RPBE//rev-vdW-DF2 run on HCOOH* dissociation to HCOO* + H* on C2H5/Ru(0001) with 4.9 C2H5 species/nm², surface cell area 1.02 nm² (remark: the layer has a lower arrangement that the search missed; the search may have missed a lower arrangement of the layer; the reactant is unbound in this method, so this means little) finished: reaction barrier measured from the adsorbed reactant = 0.52 eV
RPBE//rev-vdW-DF2 run on the reaction SiHCl3* → SiHCl2* + Cl* on Si-terminated tetragonal WSi2(112) precovered with 4.0 N(CH3)2 per nm², 1.24 nm² cell (remark: the barrier may be too low, as DFT didn't follow the whole path; the reactant is unbound in this method, so this means little) finished: reaction barrier measured from the adsorbed reactant = 1.30 eV
optB88-vdW//rev-vdW-DF2 run on reaction Hf(CH3O)(MeCp)2(CH3)* → Hf(CH3O)(MeCp)(CH3)* + (MeCp)* on Hf/N-terminated HfN(100) (remark: the same calculation in rev-vdW-DF2 missed its lab check; only an estimate, as no saddle converged) finished: reaction barrier measured from the adsorbed reactant = 0.30 eV, apparent activation barrier, referenced to the gas-phase reactant = -2.22 eV
RPBE//rev-vdW-DF2 run on the reaction COH* → OH* + C* on Al-terminated NiAl(100) (remark: the saddle has no imaginary mode on a rigid slab) finished: reaction barrier measured from the adsorbed reactant = 0.68 eV
RPBE//rev-vdW-DF2 run on the reaction CH2C(O)CHC* → CH2CCHC* + O* on Al-terminated Ni2Al3(10-11) finished: reaction barrier measured from the adsorbed reactant = 1.37 eV
rev-vdW-DF2 run on H2O(ads) → OH(ads) + H(ads) on RuAl(110) with mixed Al/Ru termination (remark: this method missed its lab check) finished: reaction barrier measured from the adsorbed reactant = 0.54 eV, apparent activation barrier, referenced to the gas-phase reactant = 0.00 eV
r2SCAN+rVV10//rev-vdW-DF2 run on reaction Ni(CH2CHCH2)(Cp)* → Ni(Cp)* + CH2CHCH2* on Ni/Si-terminated NiSi(111) precovered with 1.9 (Cp) per nm², surface cell area 1.54 nm² (remark: the same calculation in rev-vdW-DF2 missed its lab check on clean surfaces' barriers; DFT didn't follow the whole path) finished: reaction barrier measured from the adsorbed reactant = 0.40 eV, apparent activation barrier, referenced to the gas-phase reactant = -1.77 eV
optB88-vdW//rev-vdW-DF2 run on reaction CoH(tmeda)Cl* → Co(tmeda)Cl* + H* on Co(0001), tmeda: tetramethylethylenediamine (remark: the same calculation in rev-vdW-DF2 missed its lab check; only an estimate, as no saddle converged) finished: reaction barrier measured from the adsorbed reactant = 0.42 eV
RPBE//rev-vdW-DF2 run on CH3CH2OH* dissociation to CH3CH2O* + H* on CO/Ir(111) with 7.8 CO species/nm², surface cell area 1.03 nm² (remark: the layer rearranges into a higher form than its reference, and a lower one may exist; the reactant is unbound in this method, so this means little) finished: reaction barrier measured from the adsorbed reactant = 0.94 eV
r2SCAN+rVV10//rev-vdW-DF2 run on SiHF(ads) → SiH(ads) + F(ads) on Ti5Si3(0001) with mixed Si/Ti termination (remark: the same calculation in rev-vdW-DF2 missed its lab check; run without spin, with rev-vdW-DF2's change with spin added; the program warned about an electronic state; the barrier may be too low, as DFT didn't follow the whole path) finished: reaction barrier measured from the adsorbed reactant = 0.24 eV
RPBE//rev-vdW-DF2 run on elementary step SiCl2F2* + * → SiClF2* + Cl* on Mo5Si3(110) with Si termination (remark: the reactant is unbound in this method, so this means little) finished: reaction barrier measured from the adsorbed reactant = 0.79 eV
RPBE//rev-vdW-DF2 run on Rh(acac)3(ad) → Rh(CH3C(O)CHC(CH2)O)(acac)2(ad) + H(ad) at the rhodium (100) surface, acac: acetylacetonate (remark: the reactant is unbound in this method, so this means little) finished: reaction barrier measured from the adsorbed reactant = 0.47 eV
RPBE//rev-vdW-DF2 run on the reaction SiH3CH3* → CH3* + SiH3* on Si-terminated PtSi(011) (axes b < a < c) precovered with 15.8 Si per nm², 1.58 nm² cell (remark: the search may have missed a lower arrangement of the layer; the reactant is unbound in this method, so this means little) finished: reaction barrier measured from the adsorbed reactant = 1.95 eV
r2SCAN+rVV10//rev-vdW-DF2 run on Al(CH3)Cl* → AlCl* + CH3* on Al(CH3)-precovered (5.9 nm⁻²) Al/Rh-terminated RhAl(110), surface cell area 1.01 nm² (remark: the same calculation in rev-vdW-DF2 missed its lab check on clean surfaces' barriers; the layer rearranges into a higher form than its reference, and a lower one may exist; a lower path, on which other bonds change too, may exist; only an estimate, as no saddle converged) finished: reaction barrier measured from the adsorbed reactant = 3.75 eV, reverse activation barrier from the separately adsorbed products = 2.51 eV, ETS(covered) − ETS(clean), both relative to the gas phase = 3.59 eV
rev-vdW-DF2 run on reaction Ta((CH3)3CN)(N(CH3)2)N* → Ta((CH3)3CN)N* + N(CH3)2* on N-terminated ε-TaN(10-11) (remark: this method missed its lab check) finished: reaction barrier measured from the adsorbed reactant = 0.97 eV
RPBE//rev-vdW-DF2 run on reaction AlH3(N(CH3)3)* → AlH3* + N(CH3)3* on Al-terminated Al3Ta(110) precovered with 15.1 F per nm², surface cell area 1.4 nm² (remark: the surface itself rearranges; the layer rearranges into a lower form than its reference; an adsorbed state may be short-lived; the layer has a lower arrangement that the search missed; counts from the reactant's rearranged layer; the top may be too high, as its layer is in a higher form than the reactant's; the search may have missed a lower arrangement of the layer; may include a further rebuilding of the surface; only an estimate, as no saddle converged) finished: reaction barrier measured from the adsorbed reactant = 0.32 eV
r2SCAN+rVV10//rev-vdW-DF2 run on Cl elimination from adsorbed Si2Cl6 to adsorbed SiCl2SiCl3 on Si-terminated Mo3Si(110) already carrying 7.4 Cl/nm², surface cell area 1.35 nm² (remark: the same calculation in rev-vdW-DF2 missed its lab check on clean surfaces' barriers; the barrier may be too high, as the path starts above the reactants' lowest state; the layer rearranges into a higher form than its reference, and a lower one may exist) finished: reaction barrier measured from the adsorbed reactant = 2.36 eV, apparent activation barrier, referenced to the gas-phase reactant = 1.86 eV
rev-vdW-DF2 run on reaction Al(N(CH3)2)(Cp)* → Al(N(CH3)2)* + (Cp)* on Al-terminated D023-ZrAl3(110) (remark: this method missed its lab check) finished: reaction barrier measured from the adsorbed reactant = 0.54 eV
optB88-vdW//rev-vdW-DF2 run on CH2CH* → C2H2* + H* on η2-CuAl(001) (Al/Cu-terminated, axis convention b < c < a) (remark: the same calculation in rev-vdW-DF2 missed its lab check) finished: reaction barrier measured from the adsorbed reactant = 1.01 eV
r2SCAN+rVV10//rev-vdW-DF2 run on surface reaction SiI2N(CH3)2* → N(CH3)2* + SiI2* on the Si termination of HfSi(210) indexed with b < c < a (remark: the same calculation in rev-vdW-DF2 missed its lab check; only an estimate, as no saddle converged) finished: reaction barrier measured from the adsorbed reactant = 0.39 eV
r2SCAN+rVV10//rev-vdW-DF2 run on the reaction SiH3CH3* → CH3* + SiH3* on Si-terminated NiSi2(111) precovered with 9.5 Cl per nm², 1.15 nm² cell (remark: the same calculation in rev-vdW-DF2 missed its lab check on clean surfaces' barriers; the surface itself rearranges; the barrier may be too high, as the path starts above the reactants' lowest state; the layer rearranges into a higher form than its reference, and a lower one may exist) finished: reaction barrier measured from the adsorbed reactant = 3.36 eV
r2SCAN+rVV10//rev-vdW-DF2 run on MoOCl4* dissociation to MoOCl3* + Cl* on CH3/Mo(321) with 7.2 CH3 species/nm², surface cell area 1.11 nm² (remark: the same calculation in rev-vdW-DF2 missed its lab check on clean surfaces' barriers; the layer rearranges into a higher form than its reference, and a lower one may exist; the saddle has no imaginary mode on a rigid slab; the search may have missed a lower arrangement of the layer) finished: reaction barrier measured from the adsorbed reactant = 0.30 eV
optB88-vdW//rev-vdW-DF2 run on SiH3Cl* → SiH2Cl* + H* on Si-precovered Co/Si-terminated CoSi(100) (13.7 Si/nm²), surface cell area 1.17 nm² (remark: the same calculation in rev-vdW-DF2 missed its lab check on clean surfaces' barriers) finished: reaction barrier measured from the adsorbed reactant = 0.65 eV, reverse activation barrier from the separately adsorbed products = 1.64 eV, apparent activation barrier, referenced to the gas-phase reactant = 0.22 eV
rev-vdW-DF2 run on the reaction Al(CH3)* → Al* + CH3* on Pt(111) (remark: this method missed its lab check; a much lower path may exist) finished: reaction barrier measured from the adsorbed reactant = 1.13 eV